Simulation summary

PET-OMat-S (machine-learned potential) gives CoPdNi (P3m1) (remark: without LO-TO splitting) a top optical phonon of 271 cm-1.
GGA-PBE predicts that an orthorhombic AgBiS(010) slab (Pnma) (8.8 Å film) has a surface energy of 0.28 J/m2.
PBE+D3 predicts that rhombohedral AgAl (R$\bar{3}$m) (remark: doubtful) has a mean Fermi velocity of 8.596 10⁵ m/s.
GGA-PBE predicts that Br$_{\mathrm{S}}$ in β-sodium disulfide (P6$_{3}$/mmc) (1 in 16) has a substitution energy of -0.48 eV.
MACE-MPA-0 (machine-learned potential) gives an orthorhombic ordered Sn$_{0.5}$Ge$_{0.5}$N(010) slab (Ima2) (3.9 Å film) a surface energy of 0.78 J/m2.
RPBE+D3(BJ) gives an ultrathin sheet of tetradymite-type Sb$_{2}$SeTe$_{2}$ (2 layers) an ionization energy of 4.70 eV.
GGA-PBEsol predicts that Cd$_{\mathrm{Bi}}$ in rhombohedral BiRuO$_{3}$ (R3c) (1 in 6) has a substitution energy of 0.12 eV.
LDA predicts that a monoclinic NiCu$_{5}$(100) slab (C2/m) (4.1 Å film) (remark: doubtful: it includes the strain energy of another functional's geometry) has a surface energy of 1.89 J/m2.